Computed values

formula & space group & system & method & remark & result \\
\hline
ZnWO4 & P2/c & Zn on W's site & r2SCAN with HSE06 band edges & - & E(−3/−4) - E$_{VBM}$ 2.72 eV; E$_{CBM}$ - E(−3/−4) 1.67 eV \\
Na2Ga2GeO6 & C2/m & Mg on Na's site & HSE & further charges may be stable & E(+1/0) - E$_{VBM}$ 5.08 eV; donor ionization energy (+1/0) 0.07 eV \\
Sr$_7$Hf(BO$_3$)$_6$ & R-3, #148 & O vacancy (V$_{O}$), site (0.01, 0.74, 0.8), multiplicity 18, Wyckoff letter f & HSE & - & E(+2/+1) - E$_{VBM}$ 3.07 eV; E$_{CBM}$ - E(+2/+1) 3.05 eV; E(+1/0) - E$_{VBM}$ 3.48 eV; donor ionization energy (+1/0) 2.65 eV; acceptor ionization energy (0/−1) 5.81 eV; E$_{CBM}$ - E(0/−1) 0.32 eV \\
Mg5CdS6 & C2/m & interstitial S & HSE & - & E(+1/0) - E$_{VBM}$ 0.28 eV; donor ionization energy (+1/0) 2.79 eV \\
monoclinic HfO2 & P21/c & In on Hf's site next to Sn on Hf's site & HSE & - & acceptor ionization energy (0/−1) 0.56 eV; E$_{CBM}$ - E(0/−1) 5.13 eV; E(−1/−3) - E$_{VBM}$ 4.68 eV; E$_{CBM}$ - E(−1/−3) 1.01 eV \\
Lu$_2$O$_3$ (lutetia) & Ia-3, #206 & F incorporated on the O sublattice (F$_{O}$) & DD-RSH-CAM & further charges may be stable & E(+1/0) - E$_{VBM}$ 6.18 eV; donor ionization energy (+1/0) 0.65 eV; acceptor ionization energy (0/−1) 6.65 eV; E$_{CBM}$ - E(0/−1) 0.18 eV \\
Cu$_2$Ga$_2$Se$_3$S & C2, #5 & H interstitial defect (H$_{i}$) & r2SCAN with HSE06 band edges & - & E(+1/−1) - E$_{VBM}$ 1.01 eV; E$_{CBM}$ - E(+1/−1) 0.52 eV \\
ZrMo2O8 & C2/m & interstitial O & HSE & - & E(+1/0) - E$_{VBM}$ 1.63 eV; donor ionization energy (+1/0) 2.80 eV; E(0/−2) - E$_{VBM}$ 2.80 eV; E$_{CBM}$ - E(0/−2) 1.63 eV \\